formula & symmetry & system & theory & remark & result \\
\hline
HfFe2B2 & I4/mmm & +1.5% biaxial strain in the (001) plane, other dimensions held & MACE-MPA-0 (machine-learned potential) & - & strain energy 6.699 meV atom⁻¹; mean in-plane stress (negative in compression) 6.617 GPa \\
WPt6Ga & P4/mmm & - & DFT (r2SCAN) & - & density ρ 19.43 g/cc; average nearest-neighbor distance 2.758 Å; a-axis length 3.924 Å; lattice parameter c 7.903 Å; average nearest-neighbor distance at the 12-coordinate W site 2.760 Å \\
LiTaPt2 & P4/mmm & - & hybrid DFT (HSE06) & doubtful & mean Fermi velocity ⟨v$_F$⟩ 8.667 10⁵ m/s \\
Sr$_2$ZnO$_2$I$_2$ & C2/m & - & hybrid DFT (HSE06) & - & calculated minimum direct band gap 4.738 eV \\
Sn3SeTe2 & C2/c & -0.8% biaxial strain in the (001) plane & r2SCAN0 & - & calculated band gap E$_g$ 0.34 eV \\
gold silver antimonide Au$_5$Ag$_4$Sb & P3m1 & at 8 GPa & optB88-vdW & - & N(E) within ~0.2 eV of E$_F$ 0.257 states/eV per atom \\
lanthanum aluminum sulfide LaAlS$_3$ & R-3c & +3% uniaxial strain along [1-100], other dimensions held & PET-MAD-S 1.6 (machine-learned potential) & - & strain energy 7.079 meV atom⁻¹; applied uniaxial stress (σ > 0 for tension) 3.723 GPa \\
ordered KZr$_{0.5}$Ti$_{0.5}$O$_3$ & Cm & +1.6% uniaxial strain along [100] & hybrid DFT (HSE06) & doubtful & directionally averaged hole effective mass (harmonic mean) 4.744 mₑ \\